First-principles data

Calculations on CaFe2O4-type BaLa$_2$O$_4$ with r²SCAN yield a static dielectric constant ε$_0$ of 28.0.